α-cristobalite SiO₂(101) with a single-silanol density of 4.9 nm⁻², band of the bend of OH bonded to Si (mixed with the Si-O stretch of OH bonded to Si; one mode per cell) at the reacting site after the step O-H* + Ir(MeCp)(chd) → O-Ir(chd)* + MeCpH (chd = 1,3-cyclohexadiene), supercell cross-section 1.6 nm² | r2SCAN+rVV10 (remark: not checked against measurements; the product may have lower forms) | infrared band strength per cell for out-of-plane polarisation: 46 km/mol